Task: estimate the r2SCAN result for cuprostibite (dicopper antimonide).
Answer: intrinsic resistivity at 300 K 9.5 micro-ohm cm

Task: estimate the r2SCAN result for AgCu5S4 (space group Cm) (remark: the magnetic order is undecided).
Answer: largest atomic magnetic moment 0.16 Bohr magnetons, μ0M 0.09 T, magnitude of the spin polarisation of the Fermi-level density of states 21 % and energy gain of the FM state over the most stable alternative spin configuration 1.2 meV per magnetic atom

Q: What does r2SCAN+rVV10, from the Fermi surface give for Hf₂LuRu₃Si₃ (space group Ima2, No. 46)?
A: The mean free-carrier plasma frequency ωpl is 2.71 eV.

Task: estimate the r2SCAN+D4 result for ClSSc (space group Pmmn, No. 59).
Answer: total magnetic moment per atom 0.00 Bohr magnetons per atom

Q: What does r2SCAN+rVV10 give for cubic caesium tin iodide?
A: The enthalpy of formation is -1.04 eV atom⁻¹.

Task: estimate the r2SCAN result for titanium diboride (TiB₂) (space group R3̄m, No. 166).
Answer: density 4.12 g/cc, atomization energy per atom 6.41 eV atom⁻¹ and electronic DOS g(EF) 0.335 per eV per atom
As measured, TiB2 (P6/mmm) has a density of 4.45 g/cm³ (ceramic). As measured, TiB2 (hexagonal, P6/mmm) has a cohesive energy of 6.53 eV per atom (atomization energy from thermochemical data at 298 K).

Q: What does r2SCAN+rVV10 give for Hg5As2I4 (space group P21)?
A: The electron effective mass is 0.12 mₑ.

Q: What does r2SCAN give for L10 CdPd?
A: The electrical resistivity due to phonon scattering at 300 K in the direction of highest conductivity, calculated with r²SCAN is 2.22 micro-ohm cm, the resistivity anisotropy ρ_max/ρ_min (r2SCAN) is 1.94, the ρph(77 K) from Ziman's formula with r2SCAN is 0.65 micro-ohm cm, the temperature coefficient of resistivity (TCR) due to electron-phonon scattering at 300 K, calculated with r2SCAN is 0.35 % per K, the Drude relaxation time at 300 K (r2SCAN) is 28.9 fs and the plasma energy ħω_p (r2SCAN) is 7.17 eV.